First-principles data

DFT (r2SCAN) predicts that an ordered alloy with Pb on 1 of 16 Ru sites in Ru (No. 194) (neutral Ru15Pb cell of symmetry P-6m2, in tension along [0001], other stresses relaxed) (remark: run without spin, though a magnetic state lies lower at the highest stress) has a length of the most stretched Ru–Ru bond at 0% tensile strain of 2.653 Å, a length of the most stretched Ru–Ru bond at 1% tensile strain of 2.668 Å, a length of the most stretched Ru–Ru bond at 2.5% tensile strain of 2.690 Å, a length of the most stretched Ru–Ru bond at 5% tensile strain of 2.730 Å, a length of the most stretched Ru–Ru bond at 7.5% tensile strain of 2.783 Å and a length of the most stretched Ru–Ru bond at 8.8% tensile strain of 2.837 Å.